Simulation summary

Calculations on monoclinic TaOBr2I (C2/m, #12) with rev-vdW-DF2 yield a mean distance between the tantalum site and the 2 closest atoms of 1.934 Å.